DFT results

Crystal, Symmetry, Method, Remark, Highest phonon wavenumber at q = 0 (without LO–TO splitting) [1/cm]
tetragonal Zn2GaPN4, I-4, DFT-LDA, without LO-TO splitting, 879